Relaxed structures from a DFT study of an As vacancy near the interface of pseudomorphic Al0.25Ga0.75As on GaAs(001)

They can include metastable forms and reference structures, such as a clean host or a free molecule. Learned potentials proposed many of the starting structures, and made any amorphous part.

A periodic cell (Al12As95Ga84, charge -2, net moment 1 μB), relaxed in r2SCAN:
191
Lattice="11.3359 0 0 0 11.3359 0 0 0 34.0223" pbc="T T T"
As 1.442 1.384 0.721
As 7.108 1.383 0.719
As 4.283 4.224 0.721
As 9.958 4.223 0.716
As 1.444 7.045 0.716
As 7.114 7.051 0.722
As 4.284 9.895 0.718
As 9.952 9.888 0.722
Ga 0.032 2.804 2.159
Ga 5.697 2.803 2.157
Ga 2.862 5.634 2.159
Ga 8.543 5.636 2.152
Ga 0.031 8.46 2.153
Ga 5.696 8.471 2.152
Ga 2.864 11.306 2.156
Ga 8.531 11.306 2.152
As 4.274 1.392 3.566
As 9.952 1.381 3.561
As 1.444 4.222 3.571
As 7.132 4.216 3.554
As 9.962 7.041 3.575
As 4.286 7.05 3.561
As 1.451 9.871 3.554
As 7.116 9.887 3.559
Ga 2.857 2.81 5.017
Ga 8.546 2.803 5.003
Ga 0.04 5.627 5.033
Ga 5.713 5.63 4.981
Ga 2.863 8.457 5.002
Ga 8.537 8.465 4.988
Ga 0.036 11.289 4.981
Ga 5.696 11.306 4.988
As 1.445 1.352 6.39
As 7.115 1.385 6.391
As 4.315 4.222 6.39
As 9.979 4.181 6.441
As 1.485 7.024 6.44
As 7.127 7.047 6.397
As 4.282 9.887 6.391
As 9.955 9.875 6.397
Ga 2.919 0.012 7.848
Ga 5.655 2.748 7.848
Ga 8.531 5.611 7.832
Ga 0.055 8.471 7.831
Ga 5.714 8.488 7.814
Ga 8.514 11.288 7.814
Ga 0.048 2.715 7.91
Ga 2.951 5.618 7.909
As 9.899 1.336 9.242
Ga 1.447 4.221 9.202
As 7.069 4.233 9.226
As 9.964 7.038 9.234
As 4.33 7.103 9.242
As 1.433 9.933 9.226
As 7.085 9.918 9.227
As 4.112 1.555 9.297
Ga 5.595 0.071 10.572
Ga 8.498 2.816 10.619
Ga 2.851 8.504 10.619
Ga 8.514 8.488 10.644
Ga 0.064 0.042 10.716
Ga 0.029 5.636 10.732
Ga 5.625 5.602 10.716
As 1.543 1.608 11.85
As 4.058 4.123 11.849
As 7.053 1.423 12.036
As 7.087 7.075 12.044
As 4.243 9.949 12.036
As 9.927 9.915 12.044
As 9.903 4.218 12.082
As 1.448 7.099 12.081
Ga 2.758 0.099 13.343
Ga 5.568 2.909 13.343
Ga 8.489 0.008 13.435
Ga 0.054 2.754 13.394
Ga 2.912 5.613 13.394
Ga 5.659 8.514 13.435
Ga 8.485 5.664 13.47
Ga 0.003 8.517 13.47
As 4.239 1.428 14.825
As 1.421 4.246 14.835
As 7.045 4.234 14.848
As 1.433 9.957 14.848
As 9.917 1.417 14.86
As 4.25 7.085 14.86
As 9.927 7.077 14.876
As 7.083 9.919 14.865
Ga 5.65 0.017 16.242
Ga 2.832 2.836 16.245
Ga 11.331 0.001 16.264
Ga 8.487 2.833 16.252
Ga 0.019 5.648 16.26
Ga 5.666 5.672 16.264
Ga 2.834 8.516 16.252
Ga 8.502 8.501 16.274
As 1.419 1.417 17.692
As 7.078 1.412 17.69
As 4.25 4.249 17.692
As 9.918 4.246 17.687
As 1.422 7.085 17.688
As 7.087 7.078 17.7
As 4.255 9.925 17.69
As 9.925 9.917 17.7
Ga 2.835 0 19.1
Ga 0 2.829 19.099
Ga 5.668 2.833 19.1
Ga 2.838 5.667 19.099
Ga 8.509 5.661 19.103
Ga 0.006 8.494 19.103
Ga 5.67 8.503 19.1
Ga 8.5 11.334 19.1
As 4.255 1.413 20.537
As 9.923 1.41 20.535
As 1.422 4.245 20.533
As 7.093 4.242 20.536
As 4.257 7.081 20.535
As 9.926 7.077 20.538
As 1.426 9.911 20.536
As 7.092 9.912 20.538
Al 0.009 5.659 21.945
Al 5.676 5.661 21.943
Al 0.007 11.327 21.943
Al 5.674 11.33 21.944
Ga 2.839 2.828 21.95
Ga 8.509 2.825 21.952
Ga 2.842 8.494 21.952
Ga 8.51 8.494 21.952
As 1.423 1.402 23.374
As 7.092 1.402 23.376
As 4.266 4.244 23.374
As 9.934 4.242 23.376
As 1.425 7.069 23.376
As 7.093 7.069 23.375
As 4.266 9.912 23.376
As 9.934 9.911 23.375
Ga 0.012 2.821 24.794
Ga 5.679 2.822 24.793
Ga 2.847 5.655 24.794
Ga 8.514 5.655 24.793
Ga 0.012 8.489 24.793
Ga 5.68 8.49 24.793
Ga 2.845 11.324 24.793
Ga 8.514 11.323 24.793
As 4.265 1.402 26.219
As 9.933 1.402 26.22
As 1.434 4.234 26.22
As 7.102 4.234 26.219
As 4.266 7.07 26.22
As 9.934 7.069 26.22
As 1.434 9.902 26.219
As 7.102 9.902 26.22
Ga 2.851 2.817 27.645
Ga 8.518 2.817 27.644
Al 0.017 5.65 27.634
Al 5.685 5.651 27.633
Ga 2.851 8.485 27.644
Ga 8.519 8.484 27.645
Al 0.017 11.318 27.633
Al 5.684 11.319 27.633
As 1.433 1.391 29.057
As 7.101 1.392 29.058
As 4.277 4.234 29.057
As 9.943 4.234 29.058
As 1.434 7.06 29.058
As 7.101 7.06 29.058
As 4.276 9.902 29.058
As 9.944 9.902 29.058
Ga 0.021 2.81 30.484
Ga 5.69 2.812 30.485
Ga 2.857 5.646 30.484
Ga 8.523 5.645 30.485
Ga 0.022 8.48 30.485
Ga 5.689 8.479 30.485
Ga 2.855 11.313 30.485
Ga 8.524 11.314 30.484
As 4.274 1.393 31.901
As 9.942 1.391 31.903
As 1.445 4.222 31.899
As 7.111 4.224 31.903
As 4.276 7.061 31.903
As 9.943 7.06 31.902
As 1.442 9.892 31.903
As 7.111 9.892 31.901
Ga 2.86 2.807 33.337
Ga 8.528 2.807 33.337
Al 0.029 5.638 33.319
Al 5.694 5.641 33.327
Ga 2.86 8.475 33.337
Ga 8.528 8.475 33.336
Al 0.026 11.309 33.327
Al 5.694 11.309 33.322

A periodic cell (Al12As95Ga84, charge -3), relaxed in r2SCAN:
191
Lattice="11.3359 0 0 0 11.3359 0 0 0 34.0223" pbc="T T T"
As 1.407 1.391 0.72
As 7.072 1.392 0.703
As 4.237 4.236 0.712
As 9.911 4.24 0.719
As 1.403 7.052 0.712
As 7.057 7.061 0.714
As 4.245 9.891 0.714
As 9.911 9.905 0.703
Ga 5.649 2.803 2.146
Ga 11.314 8.473 2.146
Ga 8.489 11.314 2.149
Ga 0.01 2.835 2.166
Ga 2.817 5.642 2.177
Ga 8.47 5.645 2.162
Ga 5.63 8.456 2.18
Ga 2.82 11.294 2.163
As 4.24 1.382 3.546
As 9.914 1.401 3.533
As 9.894 7.064 3.545
As 7.066 9.891 3.546
As 1.411 4.238 3.589
As 7.03 4.237 3.55
As 4.222 7.045 3.598
As 1.412 9.854 3.552
Ga 8.477 2.825 4.945
Ga 0.002 11.302 4.946
Ga 2.912 2.854 5.026
Ga 0.028 5.736 5.026
Ga 8.469 8.468 4.989
Ga 5.644 11.294 4.99
Ga 5.564 5.555 5.073
Ga 2.731 8.386 5.074
As 1.419 1.381 6.321
As 9.891 4.244 6.321
As 7.085 1.394 6.359
As 7.035 7.053 6.386
As 4.228 9.861 6.386
As 9.905 9.911 6.359
As 4.08 4.322 6.559
As 1.494 6.904 6.561
Ga 0.058 2.884 7.712
Ga 5.638 2.862 7.705
Ga 0.036 8.464 7.706
Ga 8.504 5.661 7.785
Ga 2.835 11.329 7.785
Ga 8.502 11.328 7.79
Ga 5.573 8.398 7.877
As 9.948 1.438 9.149
As 4.074 6.899 9.086
As 4.319 1.39 9.179
As 7.071 4.251 9.191
As 9.9 7.144 9.18
As 1.426 9.897 9.191
As 7.068 9.893 9.176
Ga 1.358 4.184 9.255
Ga 2.951 2.914 10.509
Ga 0.088 5.776 10.51
Ga 5.639 5.756 10.541
Ga 2.931 8.464 10.542
Ga 0.041 0.032 10.571
Ga 8.543 2.866 10.571
Ga 8.505 8.534 10.593
Ga 5.708 11.331 10.592
As 7.125 1.44 12.011
As 1.486 1.469 11.972
As 4.33 4.272 12.036
As 9.979 4.312 11.973
As 7.108 7.097 12.018
As 1.446 7.155 12.036
As 4.272 9.934 12.018
As 9.951 9.95 12.012
Ga 2.856 0.034 13.401
Ga 8.535 0.025 13.415
Ga 0.038 2.864 13.371
Ga 5.723 2.866 13.431
Ga 2.858 5.683 13.387
Ga 8.544 5.682 13.401
Ga 0.041 8.548 13.431
Ga 5.693 8.519 13.412
As 4.284 1.441 14.848
As 9.96 1.451 14.838
As 1.445 4.269 14.84
As 4.272 7.099 14.847
As 9.95 7.111 14.848
As 7.137 4.276 14.869
As 7.114 9.938 14.851
As 1.451 9.962 14.869
Ga 2.861 2.856 16.248
Ga 0.03 5.687 16.244
Ga 0.028 0.036 16.257
Ga 5.692 0.018 16.25
Ga 8.546 2.854 16.261
Ga 5.695 5.688 16.25
Ga 2.862 8.521 16.254
Ga 8.529 8.518 16.254
As 1.444 1.442 17.696
As 7.113 1.432 17.686
As 4.278 4.271 17.688
As 9.956 4.273 17.696
As 1.442 7.1 17.688
As 7.108 7.101 17.692
As 4.279 9.937 17.692
As 9.946 9.942 17.686
Ga 2.856 0.014 19.097
Ga 8.523 0.013 19.097
Ga 5.691 2.847 19.093
Ga 0.028 2.853 19.106
Ga 2.857 5.683 19.097
Ga 8.525 5.681 19.097
Ga 0.021 8.517 19.093
Ga 5.69 8.516 19.099
As 4.272 1.43 20.532
As 9.939 1.431 20.532
As 1.443 4.266 20.539
As 7.107 4.261 20.532
As 4.271 7.098 20.534
As 9.939 7.1 20.532
As 1.438 9.93 20.532
As 7.107 9.93 20.535
Al 0.015 0.007 21.94
Al 5.684 0.007 21.941
Ga 8.518 2.841 21.949
Al 0.015 5.678 21.942
Al 5.684 5.674 21.941
Ga 2.849 8.509 21.949
Ga 8.518 8.509 21.95
Ga 2.853 2.841 21.951
As 1.428 1.418 23.37
As 7.095 1.419 23.371
As 4.271 4.261 23.372
As 9.937 4.261 23.37
As 1.427 7.088 23.372
As 7.095 7.086 23.371
As 4.269 9.928 23.371
As 9.937 9.929 23.371
Ga 2.843 0 24.792
Ga 8.511 0.001 24.792
Ga 0.01 2.835 24.791
Ga 5.678 2.834 24.792
Ga 2.843 5.669 24.792
Ga 8.511 5.668 24.792
Ga 0.009 8.503 24.792
Ga 5.677 8.502 24.792
As 4.258 1.417 26.214
As 9.926 1.417 26.214
As 1.426 4.248 26.214
As 7.094 4.248 26.214
As 4.257 7.085 26.215
As 9.925 7.086 26.214
As 1.426 9.916 26.214
As 7.094 9.916 26.214
Ga 2.837 2.827 27.645
Ga 8.504 2.828 27.645
Al 0.002 5.662 27.631
Al 5.67 5.66 27.632
Ga 2.835 8.495 27.646
Ga 8.504 8.496 27.645
Al 0.002 11.33 27.631
Al 5.671 11.329 27.632
As 1.415 1.404 29.05
As 7.082 1.404 29.052
As 4.257 4.246 29.053
As 9.924 4.248 29.05
As 1.412 7.072 29.053
As 7.081 7.072 29.05
As 4.256 9.915 29.051
As 9.925 9.916 29.052
Ga 5.665 2.819 30.488
Ga 11.333 2.822 30.481
Ga 2.828 5.653 30.486
Ga 8.497 5.655 30.486
Ga 5.662 8.487 30.484
Ga 11.331 8.49 30.488
Ga 2.83 11.322 30.486
Ga 8.498 11.323 30.487
As 4.245 1.402 31.897
As 9.915 1.407 31.893
As 1.41 4.232 31.895
As 7.082 4.235 31.897
As 4.242 7.07 31.893
As 9.909 7.073 31.897
As 1.414 9.904 31.897
As 7.079 9.902 31.893
Ga 2.823 2.813 33.342
Ga 8.499 2.818 33.341
Al 5.653 5.646 33.324
Al 11.324 5.648 33.325
Ga 2.822 8.477 33.342
Ga 8.484 8.481 33.342
Al 5.656 11.31 33.325
Al 11.329 11.323 33.325

A periodic cell (Al12As95Ga84, charge +3), relaxed in HSE06:
191
Lattice="11.3359 0 0 0 11.3359 0 0 0 34.0223" pbc="T T T"
As 1.415 1.413 0.664
As 7.082 1.413 0.671
As 4.255 4.253 0.663
As 9.918 4.254 0.663
As 1.415 7.086 0.663
As 7.083 7.086 0.671
As 4.255 9.922 0.671
As 9.918 9.921 0.671
Ga 2.838 0.007 2.061
Ga 5.662 2.83 2.061
Ga 11.324 2.823 2.051
Ga 2.845 5.68 2.051
Ga 8.508 5.673 2.06
Ga 5.674 8.509 2.069
Ga 11.331 8.496 2.06
Ga 8.496 11.33 2.069
As 4.254 1.415 3.506
As 9.916 1.415 3.501
As 1.417 4.252 3.464
As 7.085 4.252 3.487
As 4.254 7.088 3.501
As 9.916 7.088 3.505
As 1.417 9.919 3.487
As 7.085 9.92 3.512
Ga 5.668 0 4.908
Ga 2.818 2.85 4.855
Ga 8.474 2.817 4.882
Ga 0.015 5.654 4.855
Ga 5.696 5.685 4.882
Ga 2.851 8.53 4.882
Ga 8.501 8.503 4.908
Ga 11.319 11.308 4.882
As 1.456 1.394 6.315
As 7.08 1.416 6.348
As 4.274 4.212 6.315
As 9.895 4.291 6.315
As 1.377 7.109 6.315
As 7.088 7.087 6.348
As 4.253 9.924 6.348
As 9.917 9.915 6.348
Ga 11.031 2.53 7.462
Ga 3.138 5.973 7.463
Ga 5.7 2.843 7.773
Ga 8.469 5.66 7.773
Ga 0.008 8.535 7.773
Ga 5.688 8.523 7.752
Ga 2.825 11.304 7.773
Ga 8.481 11.316 7.752
As 4.272 1.396 9.163
As 9.892 1.392 9.239
As 7.085 4.252 9.201
As 4.276 7.112 9.239
As 9.897 7.107 9.163
As 1.417 9.919 9.201
As 7.085 9.919 9.199
Ga 8.465 2.838 10.627
Ga 5.704 5.665 10.627
Ga 2.829 8.538 10.627
Ga 8.482 8.521 10.646
Ga 0.003 11.3 10.627
Ga 5.687 11.317 10.646
Ga 3.131 2.537 10.94
Ga 11.038 5.966 10.94
As 1.37 1.392 12.082
As 7.086 1.413 12.054
As 9.893 4.205 12.082
As 4.276 4.298 12.082
As 1.463 7.111 12.082
As 7.083 7.089 12.055
As 4.254 9.918 12.054
As 9.915 9.921 12.055
Ga 8.5 -0.001 13.495
Ga 0.01 2.845 13.547
Ga 5.693 2.821 13.517
Ga 2.822 5.657 13.547
Ga 8.476 5.682 13.517
Ga 5.668 8.503 13.495
Ga 11.322 8.528 13.517
Ga 2.847 11.311 13.517
As 4.251 1.417 14.898
As 9.913 1.413 14.901
As 1.417 4.251 14.933
As 7.085 4.251 14.915
As 4.255 7.091 14.901
As 9.917 7.087 14.898
As 1.417 9.919 14.915
As 7.085 9.919 14.892
Ga 11.331 0.005 16.341
Ga 2.843 2.824 16.35
Ga 8.506 2.83 16.344
Ga 5.663 5.673 16.341
Ga 11.325 5.678 16.347
Ga 2.838 8.498 16.344
Ga 8.497 8.507 16.333
Ga 5.672 11.332 16.33
As 1.416 1.414 17.736
As 7.082 1.414 17.731
As 4.254 4.251 17.736
As 9.917 4.253 17.736
As 1.414 7.086 17.736
As 7.085 7.086 17.731
As 4.254 9.922 17.731
As 9.917 9.919 17.731
Ga 8.501 -0.001 19.159
Ga 0 2.835 19.162
Ga 5.67 2.833 19.162
Ga 2.833 5.668 19.162
Ga 8.498 5.67 19.162
Ga 5.668 8.503 19.16
Ga 11.334 8.505 19.162
Ga 2.835 11.333 19.162
As 4.249 1.419 20.561
As 9.916 1.419 20.56
As 1.418 4.25 20.563
As 7.086 4.25 20.562
As 4.249 7.087 20.56
As 9.916 7.087 20.561
As 1.418 9.918 20.562
As 7.086 9.918 20.561
Al -0.001 0.001 21.974
Al 5.668 0 21.974
Ga 2.834 2.834 21.991
Ga 8.502 2.834 21.99
Al -0.001 5.669 21.974
Al 5.667 5.669 21.974
Ga 2.834 8.502 21.99
Ga 8.501 8.502 21.99
As 1.411 1.412 23.384
As 7.079 1.412 23.384
As 4.256 4.257 23.384
As 9.924 4.257 23.384
As 1.411 7.08 23.384
As 7.079 7.08 23.384
As 4.256 9.925 23.384
As 9.924 9.925 23.384
Ga 2.833 0 24.802
Ga 8.502 0 24.802
Ga -0.001 2.835 24.802
Ga 5.668 2.834 24.802
Ga 2.833 5.668 24.802
Ga 8.501 5.668 24.802
Ga -0.001 8.502 24.802
Ga 5.667 8.502 24.802
As 4.25 1.418 26.214
As 9.918 1.418 26.214
As 1.417 4.251 26.214
As 7.085 4.251 26.214
As 4.25 7.086 26.214
As 9.918 7.086 26.214
As 1.417 9.919 26.214
As 7.085 9.919 26.214
Al -0.001 0 27.617
Al 5.668 0.001 27.617
Ga 2.833 2.835 27.626
Ga 8.501 2.834 27.626
Al 0 5.668 27.617
Al 5.668 5.669 27.617
Ga 2.834 8.502 27.626
Ga 8.501 8.502 27.626
As 1.412 1.413 29.036
As 7.08 1.413 29.036
As 4.255 4.256 29.036
As 9.923 4.255 29.036
As 1.413 7.081 29.036
As 7.08 7.081 29.036
As 4.255 9.924 29.036
As 9.923 9.924 29.036
Ga 2.834 0.001 30.441
Ga 8.501 0 30.441
Ga 5.667 2.834 30.441
Ga 11.334 2.833 30.441
Ga 2.835 5.67 30.441
Ga 8.502 5.668 30.441
Ga -0.001 8.502 30.441
Ga 5.668 8.503 30.441
As 4.252 1.416 31.867
As 9.918 1.416 31.868
As 1.415 4.252 31.865
As 7.083 4.252 31.865
As 4.252 7.085 31.868
As 9.919 7.085 31.867
As 1.416 9.921 31.865
As 7.083 9.92 31.868
Al 5.668 0.001 33.263
Ga 2.833 2.835 33.26
Ga 8.497 2.833 33.261
Al 0 5.668 33.26
Al 5.672 5.67 33.262
Ga 2.835 8.507 33.261
Ga 8.501 8.503 33.263
Al 11.334 11.333 33.262

A periodic cell (Al12As95Ga84, charge +2, net moment 1 μB), relaxed in HSE06:
191
Lattice="11.3359 0 0 0 11.3359 0 0 0 34.0223" pbc="T T T"
As 1.415 1.411 0.681
As 7.082 1.414 0.686
As 4.257 4.253 0.68
As 9.917 4.254 0.681
As 1.414 7.087 0.68
As 7.082 7.083 0.686
As 4.254 9.922 0.685
As 9.92 9.922 0.686
Ga 2.836 0.003 2.087
Ga 5.665 2.832 2.087
Ga 11.327 2.826 2.076
Ga 2.842 5.677 2.076
Ga 8.504 5.67 2.087
Ga 5.672 8.507 2.09
Ga 11.334 8.5 2.087
Ga 8.498 11.332 2.09
As 4.252 1.416 3.522
As 9.917 1.416 3.518
As 1.417 4.252 3.489
As 7.085 4.251 3.517
As 4.252 7.087 3.518
As 9.917 7.087 3.521
As 1.417 9.919 3.517
As 7.084 9.92 3.524
Ga 5.668 0 4.928
Ga 2.821 2.847 4.889
Ga 8.486 2.819 4.917
Ga 0.012 5.656 4.889
Ga 5.683 5.684 4.916
Ga 2.85 8.518 4.916
Ga 8.501 8.503 4.928
Ga 11.32 11.321 4.916
As 1.451 1.404 6.343
As 4.263 4.217 6.342
As 9.906 4.286 6.343
As 1.382 7.098 6.342
As 7.08 1.416 6.362
As 7.088 7.087 6.362
As 4.253 9.924 6.362
As 9.917 9.915 6.362
Ga 11.114 2.613 7.571
Ga 3.057 5.892 7.571
Ga 5.687 2.833 7.789
Ga 8.482 5.67 7.789
Ga 5.686 8.521 7.766
Ga 11.334 8.521 7.789
Ga 2.835 11.317 7.789
Ga 8.483 11.318 7.766
As 4.237 1.431 9.185
As 9.893 1.392 9.242
As 7.084 4.251 9.204
As 4.276 7.111 9.242
As 9.932 7.072 9.185
As 1.416 9.919 9.204
As 7.085 9.919 9.211
Ga 5.664 0.004 10.639
Ga 8.478 2.842 10.635
Ga 5.691 5.661 10.635
Ga 2.826 8.526 10.635
Ga 8.505 8.498 10.639
Ga 0.007 11.313 10.635
Ga 2.913 2.755 10.738
Ga 11.257 5.747 10.738
As 7.082 1.415 12.046
As 7.087 7.087 12.047
As 4.253 9.922 12.046
As 9.916 9.917 12.046
As 1.386 1.415 12.053
As 9.917 4.221 12.053
As 4.252 4.282 12.054
As 1.446 7.087 12.054
Ga -0.001 2.834 13.507
Ga 5.671 2.824 13.482
Ga 2.833 5.668 13.507
Ga 8.498 5.679 13.482
Ga 5.67 8.504 13.479
Ga 11.325 8.506 13.482
Ga 2.844 11.332 13.482
Ga 8.499 11.334 13.479
As 4.248 1.42 14.885
As 9.913 1.412 14.889
As 1.417 4.251 14.898
As 7.085 4.251 14.881
As 4.256 7.091 14.889
As 9.92 7.084 14.885
As 1.417 9.919 14.881
As 7.085 9.919 14.883
Ga 5.669 -0.001 16.311
Ga 2.835 2.832 16.322
Ga 8.499 2.833 16.316
Ga 5.67 5.67 16.314
Ga 11.333 5.67 16.319
Ga 2.835 8.504 16.316
Ga 8.5 8.504 16.314
Ga 11.334 11.334 16.314
As 1.415 1.414 17.718
As 7.081 1.416 17.717
As 4.254 4.253 17.718
As 9.917 4.252 17.718
As 1.415 7.087 17.718
As 7.085 7.084 17.718
As 4.252 9.922 17.717
As 9.919 9.919 17.717
Ga 2.834 0 19.144
Ga 8.501 0 19.141
Ga 5.668 2.834 19.144
Ga 11.335 2.833 19.142
Ga 2.834 5.669 19.142
Ga 8.501 5.669 19.144
Ga -0.001 8.503 19.144
Ga 5.668 8.503 19.141
As 1.418 4.25 20.549
As 4.249 1.419 20.552
As 9.917 1.418 20.55
As 7.085 4.25 20.552
As 4.25 7.087 20.55
As 9.917 7.086 20.552
As 1.418 9.918 20.552
As 7.086 9.918 20.55
Al -0.001 0.001 21.964
Al 5.668 0 21.963
Ga 2.833 2.835 21.978
Ga 8.502 2.834 21.978
Al 0 5.668 21.963
Al 5.667 5.669 21.964
Ga 2.834 8.502 21.978
Ga 8.501 8.502 21.978
As 1.411 1.413 23.379
As 7.079 1.412 23.379
As 4.255 4.257 23.379
As 9.924 4.256 23.379
As 1.412 7.08 23.379
As 7.079 7.08 23.379
As 4.256 9.924 23.379
As 9.924 9.925 23.379
Ga 2.833 0.001 24.798
Ga 8.501 0 24.798
Ga -0.001 2.834 24.798
Ga 5.667 2.835 24.798
Ga 2.834 5.669 24.798
Ga 8.502 5.668 24.798
Ga -0.001 8.502 24.798
Ga 5.667 8.502 24.798
As 4.25 1.418 26.214
As 9.918 1.418 26.214
As 1.417 4.251 26.214
As 7.085 4.251 26.214
As 4.25 7.086 26.215
As 9.918 7.086 26.214
As 1.417 9.919 26.214
As 7.085 9.919 26.214
Al -0.001 0 27.62
Al 5.668 0 27.62
Ga 2.833 2.835 27.63
Ga 8.502 2.834 27.63
Al 0 5.668 27.62
Al 5.668 5.669 27.62
Ga 2.834 8.502 27.63
Ga 8.501 8.502 27.63
As 1.412 1.413 29.042
As 7.08 1.413 29.042
As 4.254 4.256 29.042
As 9.923 4.255 29.042
As 1.412 7.08 29.042
As 7.08 7.081 29.042
As 4.255 9.924 29.042
As 9.923 9.924 29.042
Ga 2.834 0.001 30.451
Ga 8.501 0 30.453
Ga 5.667 2.834 30.451
Ga 11.335 2.834 30.453
Ga 2.834 5.669 30.453
Ga 8.502 5.668 30.451
Ga -0.001 8.502 30.451
Ga 5.668 8.503 30.453
As 4.251 1.416 31.878
As 9.918 1.416 31.879
As 1.416 4.252 31.878
As 7.084 4.252 31.875
As 4.252 7.085 31.879
As 9.919 7.085 31.878
As 1.416 9.92 31.875
As 7.084 9.92 31.879
Al 5.667 0.001 33.28
Ga 2.834 2.834 33.281
Ga 8.498 2.833 33.28
Al -0.001 5.669 33.278
Al 5.671 5.67 33.278
Ga 2.834 8.506 33.28
Ga 8.502 8.502 33.283
Al 11.335 11.333 33.278

A periodic cell (Al12As95Ga84, charge +1), relaxed in HSE06:
191
Lattice="11.3359 0 0 0 11.3359 0 0 0 34.0223" pbc="T T T"
As 1.411 1.438 0.703
As 7.077 1.445 0.717
As 4.255 4.28 0.709
As 9.918 4.282 0.704
As 1.403 7.128 0.719
As 7.08 7.107 0.703
As 4.247 9.952 0.707
As 9.92 9.954 0.712
Ga 2.832 0.034 2.124
Ga 8.506 0.036 2.128
Ga 5.666 2.869 2.137
Ga 11.331 2.859 2.115
Ga 2.826 5.697 2.109
Ga 8.505 5.702 2.117
Ga 5.67 8.536 2.11
Ga 0.001 8.561 2.148
As 1.414 4.276 3.533
As 4.24 7.12 3.526
As 9.919 7.119 3.546
As 7.081 9.954 3.538
As 4.236 1.454 3.558
As 9.924 1.455 3.558
As 7.107 4.278 3.557
As 1.4 10.011 3.589
Ga 5.665 0.034 4.949
Ga 5.68 5.719 4.921
Ga 11.31 5.661 4.939
Ga 8.506 8.548 4.946
Ga 2.843 8.563 4.927
Ga 2.78 2.839 4.969
Ga 8.53 2.864 4.989
Ga 0.008 0.125 5.051
As 4.275 4.235 6.345
As 1.374 7.134 6.335
As 7.087 1.441 6.376
As 9.947 4.282 6.431
As 7.065 7.137 6.353
As 4.231 9.972 6.375
As 9.927 9.955 6.38
As 1.36 1.614 6.551
Ga 3.083 5.947 7.521
Ga 8.483 5.721 7.744
Ga 2.778 0.038 7.772
Ga 8.533 0.052 7.786
Ga 5.707 2.867 7.808
Ga 11.309 8.524 7.81
Ga 5.683 8.571 7.769
Ga 0.073 3.205 8.156
As 4.271 1.399 9.17
As 9.952 1.472 9.213
As 7.132 4.254 9.202
As 9.947 7.029 9.188
As 4.29 7.124 9.229
As 1.419 9.918 9.203
As 7.132 9.927 9.198
Ga 0.061 5.285 10.254
Ga 5.705 5.641 10.594
Ga 2.777 8.459 10.635
Ga 8.527 8.458 10.616
Ga 5.673 11.283 10.634
Ga 11.307 11.316 10.592
Ga 8.489 2.785 10.655
Ga 3.027 2.597 10.842
As 1.348 6.883 11.851
As 7.065 1.372 12.047
As 9.945 4.222 11.983
As 4.268 4.267 12.043
As 7.085 7.067 12.026
As 4.231 9.871 12.024
As 9.922 9.887 12.022
As 1.371 1.365 12.065
Ga 8.525 5.644 13.417
Ga 2.782 5.66 13.426
Ga 0.001 8.379 13.351
Ga 5.674 2.79 13.475
Ga 11.309 2.833 13.466
Ga 5.661 8.472 13.455
Ga 2.839 11.276 13.475
Ga 8.501 11.294 13.457
As 7.101 4.228 14.845
As 4.231 7.049 14.844
As 9.922 7.049 14.848
As 1.394 9.825 14.813
As 4.238 1.385 14.872
As 9.914 1.383 14.861
As 1.415 4.224 14.866
As 7.079 9.886 14.866
Ga 2.824 2.806 16.294
Ga 8.499 2.803 16.286
Ga 5.662 5.636 16.265
Ga 11.332 5.64 16.285
Ga 2.828 8.467 16.278
Ga 8.503 8.469 16.278
Ga 5.666 11.306 16.29
Ga 11.333 11.276 16.255
As 1.405 1.37 17.68
As 7.079 1.392 17.698
As 4.251 4.226 17.692
As 9.914 4.226 17.695
As 1.41 7.058 17.698
As 7.077 7.054 17.685
As 4.242 9.89 17.692
As 9.916 9.889 17.692
Ga 5.664 2.813 19.121
Ga 11.331 2.8 19.109
Ga 2.833 5.645 19.117
Ga 8.495 5.645 19.116
Ga 5.665 8.476 19.112
Ga 11.333 8.479 19.121
Ga 2.829 11.311 19.117
Ga 8.501 11.312 19.116
As 4.243 1.398 20.533
As 9.912 1.397 20.535
As 1.412 4.225 20.527
As 7.08 4.232 20.537
As 4.246 7.067 20.534
As 9.91 7.066 20.534
As 1.412 9.899 20.537
As 7.08 9.898 20.53
Al 11.333 5.65 21.944
Al 5.665 11.321 21.947
Ga 2.83 2.819 21.961
Ga 8.499 2.82 21.962
Al 5.665 5.655 21.951
Ga 2.832 8.488 21.962
Ga 8.498 8.488 21.961
Al 11.333 11.322 21.951
As 1.407 1.403 23.372
As 7.074 1.402 23.37
As 4.25 4.246 23.37
As 9.919 4.246 23.37
As 1.406 7.068 23.368
As 7.074 7.071 23.371
As 4.251 9.915 23.37
As 9.918 9.914 23.371
Ga 5.665 2.829 24.793
Ga 11.333 2.829 24.793
Ga 2.83 5.663 24.793
Ga 8.5 5.663 24.793
Ga 5.665 8.497 24.793
Ga 11.333 8.496 24.792
Ga 2.832 11.331 24.794
Ga 8.499 11.331 24.793
As 4.245 1.417 26.215
As 9.914 1.417 26.215
As 1.412 4.25 26.214
As 7.08 4.25 26.214
As 4.245 7.085 26.214
As 9.913 7.085 26.215
As 1.412 9.918 26.214
As 7.08 9.918 26.214
Al 5.666 0.005 27.626
Al 11.334 0.006 27.627
Ga 2.831 2.839 27.637
Ga 8.5 2.839 27.637
Al 5.666 5.673 27.626
Al 11.334 5.673 27.626
Ga 2.832 8.507 27.636
Ga 8.499 8.507 27.636
As 7.076 1.422 29.05
As 4.25 4.266 29.05
As 1.408 7.089 29.05
As 9.918 9.934 29.05
As 1.407 1.424 29.053
As 9.92 4.266 29.052
As 7.075 7.091 29.051
As 4.251 9.933 29.051
Ga 2.833 0.015 30.469
Ga 8.5 0.015 30.469
Ga 5.666 2.848 30.466
Ga 11.334 2.851 30.474
Ga 2.832 5.683 30.469
Ga 8.5 5.683 30.468
Ga 5.666 8.518 30.471
Ga 11.334 8.516 30.466
As 4.249 1.435 31.894
As 9.913 1.436 31.896
As 1.413 4.276 31.901
As 7.08 4.269 31.891
As 4.246 7.104 31.895
As 9.915 7.105 31.893
As 1.412 9.938 31.891
As 7.081 9.94 31.898
Al 5.668 0.027 33.308
Al 11.335 0.022 33.302
Ga 2.835 2.856 33.31
Ga 8.496 2.858 33.31
Al 5.667 5.69 33.301
Al 11.334 5.702 33.31
Ga 2.831 8.527 33.309
Ga 8.504 8.527 33.311
